First-principles data

α-cristobalite SiO2(101) surface with 4.9 single silanol groups per nm², band of the Mo-H stretch of MoH bonded to two N and O (one mode per cell) at the reacting site after the step O-Mo(NMe2)3* → O-MoH(NMe2)2* + MeN=CH2 (earlier: Mo(NMe2)4 binds at O-H and loses NMe2 as HNMe2), 1.6 nm² supercell by r²SCAN+rVV10 (remark: the product may have lower forms) -> average length of the stretching bonds 1.724 Å, interatomic force constant along the bond axis, from the Cartesian Hessian 11.9 eV/Å²